Crystal  Space group  System  Functional  Remark  Result
Al3AsSb2  P-4m2  v_As^×, 24-atom cell  PBE  doubtful  net spin magnetic moment per cell 0.333 Bohr magnetons; largest single-site spin moment (m_max) 0.020 Bohr magnetons
Pb3Br4Cl2  -  nanosheet  PBEsol  -  conduction band minimum below the vacuum level 4.47 eV
GaAl2PAs2(11-20)  P3m1  4.0 Å film  PBE0@PBE  -  conduction band minimum below the vacuum level 3.09 eV
In3GaP4  P3m1  v_P^× (site 3 of 8), 48-atom cell  r²SCAN  -  mean radial shift ⟨Δr⟩ of the defect's first neighbours (negative if inward) -0.003 Å; largest displacement of a host atom 0.496 Å
In6N5As  R3  -  GFN1-xTB (tight binding)  -  G_VRH 22.39 GPa; polycrystalline Young's modulus (Hill) 60.49 GPa; elastic modulus C11 101.3 GPa; elastic modulus C12 53.89 GPa; elastic modulus C13 47.75 GPa; elastic modulus C33 106.0 GPa
wurtzite SiGe  P6_3mc  v_Si^×, 36-atom cell, Ge-rich  PBEsol  doubtful: it includes the strain energy of another functional's geometry  formation energy 2.49 eV
K3BaSe2Cl  P4/mmm  Te_Cl, 1 in 4  PET-MAD-S 1.6 (machine-learned potential)  -  substitution energy 2.52 eV
TaNb3N4  Cm  -  r²SCAN  -  unit-cell parameter a 7.698 Å; b 2.950 Å; c-axis lattice parameter 7.698 Å
ZnSnSb2(001)  P-4m2  14.1 Å film  PBE+D3(BJ)  doubtful  density of states within about 0.2 eV of the Fermi energy 0.294 states/eV per atom
In2Ga3AlN6  P3m1  Cd substituting for Ga (site 2 of 3), 16.7% Cd  r2SCAN+D3(BJ)  doubtful: the moment doesn't fit the electron count, so bands are partly filled on this k-mesh  net spin magnetic moment per cell 0.888 Bohr magnetons; largest single-site spin moment (m_max) 0.327 Bohr magnetons
FePI  Pmn2_1  v_P^×, 24-atom cell, from the pure elements  MACE-MPA-0 (machine-learned potential)  doubtful: it relaxed to a cell whose proportions differ from the given one's by over 8%  formation energy 1.12 eV
ScBiSb2Se3Te3  -  Sn substituting for Sb (next to 2 Se and 4 Te) in a sheet, 1 in 4  PBE  doubtful  work function φ 5.45 eV